DFT results

Compound, Symmetry, Method, Remark, Formation energy [eV/atom]
Ti2Cl3Br3, Amm2, rSCAN, doubtful: it includes the strain energy of another functional's geometry, -1.72